* ordered Ge0.2Si0.8C in #119, neutral antisite Si on the Ge sublattice (Si_Ge), vs. pure elements, 50 atoms/cell: PBE energy of formation -1.34 eV
* ordered Sn0.5Ge0.25Si0.25 in #160: optB88-vdW (remark: doubtful: it includes the strain energy of another functional's geometry) ΔE_f 0.11 eV/atom
* ordered HgSe0.25Te0.75 in #25: r²SCAN theoretical band gap 0.00 eV
* lithium tetrathiophosphate in #121: SevenNet-0+D3(BJ) (machine-learned potential) mean atomic volume 18.5 Å³ per atom